Simulation summary

| compound | symmetry | method | result |
|---|---|---|---|
| GdPdAl | Pnma | r2SCAN | elastic constant C44 57.9 GPa; elastic constant C55 24.9 GPa; elastic constant C66 28.5 GPa |
| Ti3CS3 | P21/m | r2SCAN | elastic constant C44 72.4 GPa; elastic constant C55 59.0 GPa; elastic constant C66 73.3 GPa; elastic constant C15 0.1 GPa; elastic constant C25 0.5 GPa; elastic constant C35 1.7 GPa |
| C4H4Li2O6 | Cc | r2SCAN+rVV10 | elastic constant C44 10.1 GPa; elastic constant C55 15.8 GPa; elastic constant C66 23.4 GPa; elastic constant C15 3.1 GPa; elastic constant C25 -5.1 GPa; elastic constant C35 3.8 GPa |
| GaAl2As3 | Cc, #9 | r2SCAN | elastic constant C11 144 GPa; elastic constant C12 44.8 GPa; elastic constant C13 35.6 GPa; elastic constant C22 144 GPa; elastic constant C23 35.8 GPa; elastic constant C33 153 GPa |